First-principles data

| Crystal | Case | Theory | Remark | Result |
|---|---|---|---|---|
| amorphous Ga-Zn oxide (Ga:Zn = 1:2) | Zn atom (bonded to 4 O; 3.16 Å from the defect) at interstitial H (charge -1; as H on metal; nearest metals Ga at 1.6 Å, Ga at 2.4 Å, Zn at 3.0 Å, Zn at 3.2 Å and Zn at 3.3 Å) | HSE06 on r2SCAN geometries | such values missed their lab check; a learned potential made the glass; usually not the lowest form at this charge; includes a lasting rearrangement of the glass | quadrupole coupling C_Q of ⁶⁷Zn 15.4 MHz |
| amorphous InGaZnO_x (In/Ga/Zn molar ratio 2/3/1) | Zn atom (bonded to 3 O at 1.83 to 1.94 Å), pristine structure from quench run 6 | HSE06 on r2SCAN geometries | such values missed their lab check; a learned potential made the glass | quadrupole coupling C_Q of ⁶⁷Zn 57.9 MHz |
| gallium zinc oxide (amorphous, 1 Ga per 5 Zn) | Zn atom (bonded to 4 O; 2.93 Å from the defect) at interstitial H (charge -1; as a hydroxyl; nearest metals Zn at 2.5 Å, Zn at 2.5 Å, Zn at 2.8 Å, Zn at 2.9 Å and Ga at 3.0 Å) | r2SCAN | such values missed their lab check; a learned potential made the glass; metals trap two of the electrons, and in HSE06 such forms are almost never as stable as charge +1; includes a lasting rearrangement of the glass | quadrupole coupling C_Q of ⁶⁷Zn 12.2 MHz; field-gradient asymmetry η 0.83 |
| gallium zinc oxide (amorphous, 5 Ga per 1 Zn) | Zn atom (bonded to 5 O; 3.56 Å from the defect) at an O vacancy holding one H (charge +1; as H on metal; the missing O was bonded to 3 Ga; nearest metals Ga at 1.9 Å, Ga at 2.0 Å, Ga at 2.3 Å, Ga at 3.4 Å and Ga at 3.4 Å) | LAK on r2SCAN geometries | such values missed their lab check; a learned potential made the glass | quadrupole coupling C_Q of ⁶⁷Zn -11.8 MHz |